Calculations on Ta2CrMoP4 in P3m1 with r2SCAN yield a density of states N(E) averaged over approximately EF ± 0.2 eV of 0.507 states/eV per atom.